Calculated properties

Crystal & Space group & Case & Method & Remark & Migration energy Em [eV] \\
\hline
AlZr & #63 & vacancy-mediated Al self-diffusion jump, 4.27 Å jump with fractional vector 0, 0, 1 & r2SCAN & not checked against measurements; not relaxed in its magnetic state; another atom leaves its site on the way & 4.80 \\